Crystal  Space group  System  Theory  Lowest optical phonon at the zone centre (negative if imaginary) [cm⁻¹]
GeAs2Te4  R-3m  +2.4% biaxial strain in the (0001) plane, other dimensions held  r2SCAN+rVV10  -84.60
Ti2GeO6  P-31m  -  MACE-MPA-0 (machine-learned potential)  -51.69